Simulation summary

We ran PET-OMAD-S (machine-learned potential) on Li2PbGeCl6 (R3) and found that its bulk modulus is 18 GPa.
We ran SevenNet-0 (machine-learned potential) on CsTiSe₂ (C2/c, no. 15) and found that its bulk modulus is 12 GPa.
When Li₂IrCl₆ (R-3, no. 148) is calculated with rVV10, the bulk modulus is 23 GPa.
When La₃Rh₂In₃ (P-62m, no. 189) is calculated with DFT-HSE06, the bulk modulus is 70 GPa.
When Nb₄Ru₈Li₃In (Pm-3m, no. 221) is calculated with PET-MAD-S 1.6 (machine-learned potential), the bulk modulus is 184 GPa.
We ran DFT-PBEsol on Ca₂ScO₃ (Immm, no. 71) and found that its bulk modulus is 138 GPa.
We ran PET-MAD-S 1.6 (machine-learned potential) on Mg4SiGeSe8 (F-43m) and found that its bulk modulus is 62 GPa.
We ran DFT-r2SCAN on wurtzite InSb and found that its bulk modulus is 43 GPa. In experiments on InSb (F-43m), the bulk modulus is 46.9 GPa.
When MgRuCoSi (F-43m, no. 216) is calculated with DFT-PBEsol, the bulk modulus is 196 GPa.
When Pd₄NiPt₄ (I4/mmm, no. 139) is calculated with PET-OMat-S (machine-learned potential), the bulk modulus is 198 GPa.
We ran PET-OMAD-S (machine-learned potential) on Ta₃NbGa₂ (Amm2, no. 38) and found that its bulk modulus is 170 GPa.
When RbNaCuAs (Ama2, no. 40) is calculated with DFT-PBEsol, the bulk modulus is 24 GPa.